First-principles data

We ran r2SCAN+rVV10 on the reaction Ru(chd)(CO)3 → RuC9H8O3(NH2)* (in which the surface's Si-N bond parts, with what it took from the surface in brackets; Ru(chd)(CO)3 = tricarbonyl(1,3-cyclohexadiene)ruthenium) at a full inhibitor layer of butanal (bound by butanal → C4H8O*; 0.9 per nm²) on amorphous Si3N4 with 4.3×10¹⁴ cm⁻² NH2 and 4.3×10¹⁴ cm⁻² NH (surface cell area 1.16 nm²) (remark: one patch of a glass that a learned potential made; the slab has a lower form) and found that its Bader atomic charge of the Si atom taking part in the reaction, at the transition state is 3.12 e, its Bader atomic charge of the N atom taking part in the reaction, at the transition state is -1.42 e, its Bader atomic charge of the C atom taking part in the reaction, at the transition state is 1.06 e and its Bader atomic charge of the O atom taking part in the reaction, at the transition state is -1.40 e.